Computed values

cubic yttrium(III) oxide (Ia-3), (Si_Y + Ge_Y) complex, charge state -2, C1 symmetry by PBEsol at r2SCAN's lattice -> average distance between the defect Si atom and 3 neighboring O atoms 1.694 Å
HZO (HfZrO4) (Pc), (Si_Hf + C_O) complex, orthorhombic (polar), (001) planes occupied alternately by Hf and Zr, defect charge -2, O site with CN = 4, C1 local symmetry by RPBE at r2SCAN's lattice (remark: the structure may be metastable in r2SCAN) -> average distance between the defect Si atom and 3 neighboring O atoms 1.707 Å, d(C–Si) at the defect 1.824 Å